{"compound": "bare Si(100), with buckled dimers (p(2×2))", "system": "surface Si atom (bonded to 3 Si, and to Cl of the adsorbate; 0.3 Å below the adsorbate-free surface's top heavy atom; one of 2 alike) beside reacted PCl3 (split into P (on Si) and 3 × Cl (on Si)), coverage 0.85 per nm²", "method": "PBEsol ΔSCF on r2SCAN+rVV10 geometries", "remark": "its lab check passed, but had no case like this; other products may be lower", "Si 2p3/2 BE (vs. E_vac of the adsorbate-free surface, one-point calibration to experiment) [eV]": 105.11, "Si 2p3/2 core-level shift with respect to the substrate line [eV]": 0.77}